Calculations on In2SbP [P-4m2] with HSE06 (remark: doubtful: it includes the strain energy of another functional's geometry) yield a mixing energy relative to InP and InSb in the F-43m structure of 54.06 meV per atom.